Simulation summary

EAM (force field) gives ZrCo5 [F-43m] (remark: without LO-TO splitting) a highest Γ-point phonon frequency of 447 cm^-1.

r²SCAN gives monoclinic Na2AgBiS4 [P2, #3] a ΔE_f of -0.62 eV/atom.